Computed values

According to HSE06, Pt4In3Al (I4/mmm) has a volume of 17 A^3/atom.

At the MACE-MPA-0 (machine-learned potential) level, InB3AsSb3 (Amm2) shows a VRH shear modulus G of 28.20 GPa, an aggregate Young's modulus Y (VRH) of 75.63 GPa, a Poisson's ratio νH in the Hill approximation of 0.341, a Vickers hardness (empirical model) of 4.258 GPa, an aggregate compressional wave velocity VP of 4.465 km s⁻¹ and a vt (polycrystal) of 2.193 km s⁻¹.

At the PBEsol level, NdCo2Cd (Pmma) (remark: 4f moments left out) shows an electronic DOS in a window of about ±0.2 eV centered on the Fermi energy of 1.120 states/eV per atom, a spin polarization near the Fermi level of -42.12 % and a highest spin magnetic moment among all atomic sites of 1.404 Bohr magnetons.

At the optB86b-vdW level, NiIr₇ (I4/mmm, #139) shows a volume of 14 A^3/atom.

At the r2SCAN level, Ti₃PtO (Pm3̄m, #221) shows a ΔHf of -1.6 eV/atom.

According to PBEsol+SOC, MnAu2In (Pmmm) has an electronic DOS in a window of about ±0.4 eV centered on the Fermi energy of 0.520 states/eV per atom, a highest spin magnetic moment among all atomic sites of 3.737 Bohr magnetons and a largest magnitude of the atomic orbital moment μL of 0.018 Bohr magnetons.

According to r2SCAN+D3(BJ), C6H6N4O2 (P-1) (-2% biaxial strain in the (100) plane) (remark: doubtful) has a hole effective mass (harmonic mean over directions) of 4.132 mₑ.

According to PBEsol, MgMnPt2N (P4/mmm) (remark: not the ground state) has a ΔHf of -0.1 eV/atom.

At the SevenNet-0 (machine-learned potential) level, Sc₄Ag₂AuAl (R3̄m, #166) shows a lowest zone-centre optic mode frequency (negative when imaginary) of 42.34 cm⁻¹.

At the r2SCAN level, HfZrW2C2N2 (C2/m) shows a ⟨d⟩ from the W site to its 6 NNs of 2.204 Å.

According to HSE06, Na2LaYSe4 (P2/m) has a unit-cell edge length a of 7.374 Å, a unit-cell parameter b of 4.241 Å, a c-axis lattice parameter of 7.349 Å, a density of 4.518 g/cm^3, an average nearest-neighbor distance of 2.944 Å and a lattice parameter β (conventional cell) of 109.4 degrees.

At the PET-OMat-S (machine-learned potential) level, IrC₆N₆H₃ (P3̄1m, #162) shows a lowest zone-centre optic mode frequency (negative when imaginary) of -759.9 cm⁻¹.

At the LDA level, orthorhombic BeSiN₂ (under uniaxial strain of -2.4% in the [010] direction, other dimensions fixed) shows a calculated Eg^dir of 5.066 eV.

At the PET-OMat-S (machine-learned potential) level, MnSi (Pm3̄m, #221) shows a ΔHf of -0.4 eV/atom. When MnSi (P213) is measured, the formation enthalpy is -14.48 kcal/mol (298 K).

At the r2SCAN level, Ge₇C (Pmm2, #25) shows a unit-cell edge length a of 3.816 Å, a unit-cell parameter b of 7.674 Å, a c-axis lattice parameter of 5.398 Å, a density of 5.467 g/cm^3, an average nearest-neighbor distance of 2.234 Å and a shortest Ge–neighbor distance in the first coordination shell of 2.027 Å.

At the PBEsol level, Ca2Ir3As4 (P4mm) shows a volume of 19 A^3/atom.

At the HSE06 level, Ir7In (Fm-3m) (remark: without LO-TO splitting) shows a highest Γ-point phonon frequency of 237 cm⁻¹.

At the N12-SX level, CN₂OS₂ (P2₁2₁2₁, #19) shows a photon energy at which the absorption coefficient reaches 10 μm⁻¹ of 3.508 eV, a reflectivity R(λ = 589 nm) of 12.70 %, an index of refraction at 589 nm of 2.107, a k at 589 nm of 0.000, an index of refraction at 193 nm of 2.257 and a k at 193 nm of 1.235.

At the LDA level, TiVNiSi₃ (Amm2, #38) shows an electronic DOS in a window of about ±0.2 eV centered on the Fermi energy of 0.635 states/eV per atom.

According to BEEF-vdW, LaZnSi₂ (P2₁/m, #11) (+1.5% [100] uniaxial strain) has an electronic DOS in a window of about ±0.2 eV centered on the Fermi energy of 0.372 states/eV per atom, a strain-induced change in total energy of 0.928 meV atom⁻¹ and a uniaxial stress (tension positive) of 1.016 GPa.

At the r2SCAN level, Y₂TaNbPb₂ (P4̄m2, #115) shows an electronic DOS in a window of about ±0.2 eV centered on the Fermi energy of 0.897 states/eV per atom.

According to PBEsol, RbSeO₂F (P2₁/m, #11) has a volume of 20 A^3/atom.

According to HSE06+D3, CS₁₄ (R3̄m, #166) (at 1.5 gigapascals) has a calculated Eg^dir of 3.546 eV and a hole effective mass (harmonic mean over directions) of 2.253 mₑ.

At the HSE06+D3 level, N (C2221) (at 1.5 GPa) shows a photon energy at which the absorption coefficient reaches 10 μm⁻¹ of 10.01 eV, a reflectivity R(λ = 589 nm) of 2.924 %, an index of refraction at 589 nm of 1.413, a k at 589 nm of 0.000, an index of refraction at 193 nm of 1.502 and a k at 193 nm of 0.000. Experiment gives N2 (solid) at ambient pressure a refractive index of 1.22 (at 488 nm, 60 K).

At the r2SCAN+rVV10 level, C2N4O4S3 (C2/c) (at 1.5 GPa) shows an effective mass of electrons of 2.61 mₑ.

According to TASK, 1T-PtS2 (P-3m1) (+6.75% shear strain between [11-20] and [0001]) (remark: doubtful) has a hole effective mass (harmonic mean over directions) of 0.513 mₑ.

According to r2SCAN, CuFeP₂ (P2₁/m, #11) (remark: doubtful: it includes the strain energy of another functional's geometry) has a ΔHf of -0.1 eV/atom.

At the PBEsol level, HgMgSeTe (Pmn2₁, #31) shows a hole effective mass (harmonic mean over directions) of 0.399 mₑ, a VRH shear modulus G of 13.85 GPa, an aggregate Young's modulus Y (VRH) of 37.50 GPa, a Poisson's ratio νH in the Hill approximation of 0.354 and an aggregate compressional wave velocity VP of 3.222 km s⁻¹.

According to DSH, SrCa4MgSe6 (C2/m) has a photon energy at which the absorption coefficient reaches 10 μm⁻¹ of 4.633 eV, a reflectivity R(λ = 589 nm) of 14.86 %, an index of refraction at 589 nm of 2.255, a k at 589 nm of 0.000, an index of refraction at 193 nm of 2.741 and a k at 193 nm of 1.309.

At the PBEsol level, HfMn2As2 (I4/mmm) shows a C33 of 287.8 GPa, a C44 of 58.45 GPa, a Poisson's ratio νH in the Hill approximation of 0.354, an aggregate compressional wave velocity VP of 5.112 km s⁻¹, a vt (polycrystal) of 2.429 km s⁻¹ and a θD from elastic constants of 333.3 K.

At the HSE06 level, Ba3NiO4 (R-3c) shows a highest spin magnetic moment among all atomic sites of 1.476 Bohr magnetons.

At the MACE-MPA-0 (machine-learned potential) level, SrAg₄Ge₃ (P4/mmm, #123) (in the SrZn₄Ge₃ lattice) shows a K0 of 94 GPa.